{"formula": "AuAg8Pd2", "sg": "C2/m", "case": "recoil-free γ-ray resonance absorption by gold-197", "xc": "r2SCAN", "Au Mössbauer ΔEQ [mm/s]": -0.10, "Vzz(Au) [×10²¹ V/m²]": -0.91, "Au-site field-gradient asymmetry parameter": 0.46}
{"formula": "IrPdSr3O6", "sg": "C2/c", "case": "recoil-free γ-ray resonance absorption by iridium-193", "xc": "r2SCAN", "Ir Mössbauer ΔEQ [mm/s]": -4.28, "Vzz(Ir) [×10²¹ V/m²]": -25.3, "Ir-site field-gradient asymmetry parameter": 0.78}
{"formula": "CdAu2O4", "sg": "I41/a", "case": "197Au Mössbauer spectrum", "xc": "r2SCAN", "Au Mössbauer ΔEQ [mm/s]": 1.29, "Vzz(Au) [×10²¹ V/m²]": 10.8, "Au-site field-gradient asymmetry parameter": 0.89}
{"formula": "BiCuIrO6", "sg": "Pc", "case": "193Ir Mössbauer spectrum", "xc": "r2SCAN", "Ir Mössbauer ΔEQ [mm/s]": -2.40, "Vzz(Ir) [×10²¹ V/m²]": -13.7, "Ir-site field-gradient asymmetry parameter": 0.95}